{"formula": "Zr2CoSi", "sg": "Amm2", "xc": "r2SCAN", "mean Bader charge (Zr) [e]": 1.43, "mean Bader charge (Co) [e]": -1.31, "mean Bader charge (Si) [e]": -1.55}
{"formula": "C10H8N14Zn", "sg": "P-1", "xc": "r2SCAN+rVV10", "elastic constant (C45) [GPa]": -0.9, "elastic constant (C46) [GPa]": 0.5, "elastic constant (C56) [GPa]": -1.1}
{"formula": "Ca2La2RhPt2", "sg": "C2/m", "xc": "r2SCAN", "absorption of a small sphere in water (400 to 700 nm) [μm²/μm³]": 21, "absorption of a small sphere in water (700 to 1350 nm) [μm²/μm³]": 8.2}
{"formula": "MgBe2Te3", "sg": "Cc", "xc": "r2SCAN+rVV10", "gap slope with pressure [meV/GPa]": -46.4, "theoretical gap slope with log volume [eV]": 2.40, "theoretical least direct gap slope with log volume [eV]": 1.98, "hydrostatic bulk modulus [GPa]": 51.7}